Q: What does DFT-r2SCAN give for Mo2 Ru1 Si2 [C2/m]?
A: The electronic density of states near the Fermi level (within about 0.2 eV) is 0.655 states/eV per atom.

Task: estimate the rSCAN result for Hf2 Ru1 V1 [P4/mmm] (in the unit cell of Hf2TaRu).
Answer: electronic density of states near the Fermi level (within about 0.2 eV) 1.187 states/eV per atom and average electron speed at the Fermi level 3.312 10⁵ m/s

Q: What does DFT-r2SCAN give for C1 In2 La6 [Fm-3m] (external pressure of 1.5 GPa)?
A: The electronic density of states near the Fermi level (within about 0.2 eV) is 0.952 states/eV per atom.

Task: estimate the MS1 result for Co2 Nb3 Pt1 Si3 [P3m1].
Answer: electronic density of states near the Fermi level (within about 0.2 eV) 0.386 states/eV per atom, DOS spin polarization near EF 92.78 % and highest spin moment of any atom 0.949 Bohr magnetons

Q: What does DFT-HSE06 give for Pt1 Si3 Zr1 [P2/m]?
A: The electronic density of states near the Fermi level (within about 0.2 eV) is 0.204 states/eV per atom.

Task: estimate the DFT-HSE06 result for Al2 Ir1 [Fm-3m] (under uniaxial strain of -2% in the [111] direction).
Answer: electronic density of states near the Fermi level (within about 0.2 eV) 0.352 states/eV per atom and average electron speed at the Fermi level 10.15 10⁵ m/s

Task: estimate the DFT-PBEsol result for La2 Sb1 [I4/mmm].
Answer: electronic density of states near the Fermi level (within about 0.2 eV) 1.379 states/eV per atom

Task: estimate the r2SCAN+D3(BJ) result for UNI [P4/nmm] (remark: doubtful).
Answer: electronic density of states near the Fermi level (within about 0.2 eV) 0.559 states/eV per atom and DOS spin polarization near EF 100 %

Q: What does DFT-PBEsol give for Co2 Mo1 Si3 Ti3 [Amm2] ((001) in-plane biaxial strain of -1%)?
A: The electronic density of states near the Fermi level (within about 0.2 eV) is 0.550 states/eV per atom, the strain energy is 2.980 meV atom⁻¹ and the mean in-plane stress σ∥ (positive = tensile) is -3.722 GPa.

Task: estimate the vdW-DF-C09 result for carbon ditelluride [Cmce] (external pressure of 1.5 GPa).
Answer: electronic density of states near the Fermi level (within about 0.2 eV) 0.115 states/eV per atom

Q: What does r2SCAN+rVV10 give for V2AgTe4 [P3m1]?
A: The electronic density of states near the Fermi level (within about 0.2 eV) is 0.414 states/eV per atom, the DOS spin polarization near EF is 99.63 % and the highest spin moment of any atom is 1.832 Bohr magnetons.

Q: What does r2SCAN+SOC give for Sn1 Ti3 [Pm-3m] (+1.6% (001) biaxial strain, out-of-plane dimension fixed) (remark: doubtful: the average over energy may be far from the value at the Fermi level itself, and can even change the other way)?
A: The electronic density of states near the Fermi level (within about 0.2 eV) is 1.247 states/eV per atom.

Task: estimate the OFR2 result for RuCo5Cu2 [Immm] (+4.5% shear strain between [001] and [100]).
Answer: electronic density of states near the Fermi level (within about 0.2 eV) 1.079 states/eV per atom, DOS spin polarization near EF -43.82 % and highest spin moment of any atom 1.743 Bohr magnetons

Q: What does optB88-vdW give for Al1 C1 W2 [P63/mmc]?
A: The electronic density of states near the Fermi level (within about 0.2 eV) is 0.651 states/eV per atom.

Q: What does DFT-r2SCAN give for Al1 Ni4 Si3 Y2 [P-4m2] ((001) in-plane biaxial strain of -0.8%) (remark: doubtful)?
A: The electronic density of states near the Fermi level (within about 0.2 eV) is 0.516 states/eV per atom.

Task: estimate the DFT-PBEsol result for Ba1 Ga2 Ir1 Pt1 [I-4m2].
Answer: electronic density of states near the Fermi level (within about 0.2 eV) 0.391 states/eV per atom

Q: What does DFT-r2SCAN give for Hf3 Nb3 Pt2 [Pmm2] (under uniaxial strain of -4.5% in the [010] direction)?
A: The electronic density of states near the Fermi level (within about 0.2 eV) is 0.569 states/eV per atom, the strain energy is 38.26 meV atom⁻¹ and the tension-positive uniaxial stress is -15.46 GPa.

Q: What does r2SCAN+rVV10 give for Au1 Ni3 [P63/mmc]?
A: The electronic density of states near the Fermi level (within about 0.2 eV) is 1.171 states/eV per atom, the DOS spin polarization near EF is -73.49 % and the highest spin moment of any atom is 0.710 Bohr magnetons.

Task: estimate the DFT-r2SCAN result for HfCoNiSi2 [Cccm] (+2.4% biaxial strain in the (001) plane).
Answer: electronic density of states near the Fermi level (within about 0.2 eV) 0.568 states/eV per atom and mean in-plane stress σ∥ (positive = tensile) 9.005 GPa

Task: estimate the DFT-PBEsol result for Ga1 N1 V3 [Cmcm].
Answer: electronic density of states near the Fermi level (within about 0.2 eV) 0.833 states/eV per atom

Task: estimate the DFT-PBEsol result for Ir2Co5 [R-3m] (+0.75% biaxial strain in the (0001) plane).
Answer: electronic density of states near the Fermi level (within about 0.2 eV) 1.354 states/eV per atom, DOS spin polarization near EF -26.61 %, highest spin moment of any atom 1.723 Bohr magnetons, strain energy 2.344 meV atom⁻¹ and mean in-plane stress σ∥ (positive = tensile) 4.394 GPa

Task: estimate the DFT-PBEsol result for CoB [I41/amd].
Answer: electronic density of states near the Fermi level (within about 0.2 eV) 0.713 states/eV per atom

Task: estimate the DFT-r2SCAN result for La2NiAl4Ge2 [I4/mmm].
Answer: electronic density of states near the Fermi level (within about 0.2 eV) 0.499 states/eV per atom

Q: What does r2SCAN+SOC give for Ag2 Au1 Sb4 [C2/m] (+1% (001) biaxial strain, out-of-plane dimension fixed) (remark: doubtful: a control may not isolate what it is meant to, or may not be quite as described)?
A: The electronic density of states near the Fermi level (within about 0.2 eV) is 0.485 states/eV per atom.

Task: estimate the WC result for Fe2Pt7 [P-31m].
Answer: electronic density of states near the Fermi level (within about 0.2 eV) 0.891 states/eV per atom, DOS spin polarization near EF -22.82 % and highest spin moment of any atom 3.183 Bohr magnetons

Q: What does DFT-r2SCAN give for Ni1 Sn3 Sr1 [I4mm]?
A: The electronic density of states near the Fermi level (within about 0.2 eV) is 0.332 states/eV per atom.

Q: What does DFT-r2SCAN give for Cs2 F6 Tc1 [P-3m1] (shear strain of +1.5% between the [1-100] and [0001] directions) (remark: doubtful: the average over energy may be far from the value at the Fermi level itself, and can even change the other way)?
A: The electronic density of states near the Fermi level (within about 0.2 eV) is 1.828 states/eV per atom.

Task: estimate the HISS+SOC result for Ga1 Ge1 Pt6 [I-42m] ((001) in-plane biaxial strain of +1.6%).
Answer: electronic density of states near the Fermi level (within about 0.2 eV) 0.384 states/eV per atom

Task: estimate the DFT-PBEsol result for Cr1 Hf1 Ir6 [P4/mmm].
Answer: electronic density of states near the Fermi level (within about 0.2 eV) 0.624 states/eV per atom, DOS spin polarization near EF 25.02 %, highest spin moment of any atom 0.904 Bohr magnetons, magneto-crystalline anisotropy energy per atom (positive values indicate an easy axis) -0.005 meV atom⁻¹, uniaxial magnetocrystalline anisotropy constant Ku (positive for easy axis) -0.058 MJ/m³ and element-resolved orbital moment for the most magnetic element 0.035 Bohr magnetons

Q: What does r2SCAN+rVV10 give for H1 Ni1 S2 [Pmn21]?
A: The electronic density of states near the Fermi level (within about 0.2 eV) is 0.220 states/eV per atom.

Task: estimate the MS-B86bl result for Ir1 Ta7 [Im-3m].
Answer: electronic density of states near the Fermi level (within about 0.2 eV) 0.886 states/eV per atom

Task: estimate the DFT (LDA) result for Ge2 Sn3 [Cm] (shear strain of +3.6% between the [100] and [010] directions).
Answer: electronic density of states near the Fermi level (within about 0.2 eV) 0.431 states/eV per atom